monoclinic Al2BiSe5 (C2/m) by r2SCAN+rVV10 → formation energy per atom -0.63 eV atom⁻¹
monoclinic As4Te4 (P21/c), (111) surface by r2SCAN+rVV10 → ionization potential 5.17 eV
monoclinic Ni3O5Ti (Cm) by r2SCAN+U → crystallographic density Dx 5.53 g/cm3
rhombohedral In2N3Sc2 (R-3m) by r²SCAN → crystallographic density Dx 6.33 g/cm3, energy above the lowest-energy combination of other phases 172 meV atom⁻¹, atomization energy per atom 4.99 eV atom⁻¹, electronic density of states at the Fermi level N(EF) 0.16 per eV per atom